First-principles data

formula & space group & functional & average volume per atom [Å^3/atom] \\
\hline
tungsten titanium oxide (WTiO$_{4}$) & Cmmm & DFT (PBEsol) & 10.7 \\